crystal, system, method, remark, mean Ir-H nearest-neighbour distance for bonds between added atoms and the substrate [Å]
fcc Ir(100) capped with an ordered single layer of H at one atom per primitive surface unit cell, primitive surface cell, r2SCAN, the layer's order was imposed, 1.78